When RbSn(CO3)F [Cm] is calculated with DFT (r2SCAN), the magnetic moment is 0.00 μB per atom. When SnC2O4 [C2/c] is calculated with r2SCAN+rVV10, the magnetic moment is 0.00 μB per atom. When strontium antimonide (Sr2Sb) [I4/mmm] is calculated with rev-vdW-DF2, the magnetic moment is 0.00 μB per atom. When NaSbS2 [R-3m] is calculated with DFT (PBEsol), the magnetic moment is 0.00 μB per atom. When zinc-blende CuCl [F-43m] is calculated with DFT (r2SCAN), the magnetic moment is 0.00 μB per atom. When In2Ga3 intermetallic [I4mm] is calculated with DFT (r2SCAN), the magnetic moment is 0.00 μB per atom. When Rh2TlPb intermetallic [Fm-3m] is calculated with DFT (r2SCAN) (remark: the magnetic order is undecided), the magnetic moment is 0.14 μB per atom. We ran DFT (r2SCAN) on KAsP2O8 [P-3] and found that its magnetic moment is 0.00 μB per atom. We ran DFT (PBEsol) on NaY(CN2)2 [R-3m] and found that its magnetic moment is 0.00 μB per atom. When GeAs [P2/m] is calculated with optB86b-vdW, the magnetic moment is 0.00 μB per atom. We ran r2SCAN+rVV10 on WAs2Te2 [P3m1] and found that its magnetic moment is 0.00 μB per atom. When scandium aluminum carbide (ScAl3C3) [P63/mmc] is calculated with DFT (r2SCAN), the magnetic moment is 0.00 μB per atom.